Calculated properties

Task: estimate the HSE06 at r2SCAN's lattice result for a nitrogen–vacancy defect pair (N(P)–V(In)) in zinc blende InP in F-43m, No. 216 (q = -3, C3v).
Answer: mean N–In distance over 3 neighbors of the defect N atom in a 64-site cell with one k-point 2.107 Å